Simulation summary

compound	system	theory	remark	result
H interstitial defect in amorphous InGaZnO4, cooling rate = 3 K/ps	charge +1, hydroxyl O bonded to Ga at 1.85 and 2.14 Å, next O at 1.79 Å from H	DFT (r2SCAN)	a learned potential made the glass; this method's wavenumbers just missed their lab check	O-H stretching vibration wavenumber without anharmonic correction 3205 cm^-1; oxygen–hydrogen bond length 0.992 Å; Bader charge on H 0.62 e
(101)-oriented α-cristobalite SiO2 with a single-silanol surface concentration of 4.9 × 10¹⁴ cm⁻²	Hf atom (bonded to 4 F, and to 2 O of the surface) of intact adsorbed HfF4, adsorbed at an areal density of 0.61/nm²	r2SCAN on r2SCAN+rVV10 geometries	-	Bader charge on Hf in the ground state 2.75 e; Bader charge on core-ionised Hf, counting the hole's positive charge 3.02 e; Bader electron gain ΔN of the adsorbate in response to core ionization (overestimates the transferred charge) 0.19